Formula  Space group  System  Method  Remark  Result
ordered Ge0.5Si2.5N4  I-4, #82  B_{Si} defect (site 2 of 2), sublattice concentration 1/10  DFT-PBE  -  lattice constant a 6.489 Å; lattice constant c 6.518 Å; mean distance from the doped site to its 4 nearest neighbours 1.634 Å; change in volume per atom -2.431 %
ordered Ga0.75Al0.25P0.5As0.5  R3m, #160  (11-20) surface, d_slab = 3.9 Å  DFT-r2SCAN  doubtful: it includes the strain energy of another functional's geometry  surface energy 0.7 J/m²